| crystal | space group | case | theory | remark | result |
|---|---|---|---|---|---|
| PdTa4 | Fmmm, no. 69 | - | EAM (force field) | doubtful: it relaxed to a cell whose proportions differ from the given one's by over 8% | K_0 179 GPa |
| ZrGe2O6 | P-31m | - | DFT-LDA | - | average volume per atom 10 Å3/atom |
| CaHg3STe3 | Amm2, no. 38 | - | SCAN | - | average volume per atom 34 Å3/atom |
| AuMo2Se4 | Fd-3m, no. 227 | - | PET-OMat-S (machine-learned potential) | not the ground state | K_0 65 GPa |
| Mg2CdTe3 | I4/mmm | - | r2SCAN+SOC | - | electronic density of states near the Fermi level (within about 0.2 eV) 0.155 states/eV per atom |
| YOCl | R-3m | - | r2SCAN+D3(BJ) | - | c13 14.87 GPa; c33 39.64 GPa; c44 9.37 GPa; VRH Poisson's ratio 0.277 |
| Al2Li5 | C2/c, no. 15 | - | r2SCAN meta-GGA | - | density 1.246 g/cm^3; ⟨d_NN⟩ 2.731 Å; a 12.61 Å; b 5.144 Å; lattice constant c 7.297 Å; cell angle beta (conventional cell) 92.34 degrees |
| Ga5IrZr | P4/mmm, no. 123 | -2% biaxial strain in the (001) plane | DFT (PBEsol) | doubtful | energy relative to the unstrained structure 8.562 meV atom⁻¹ |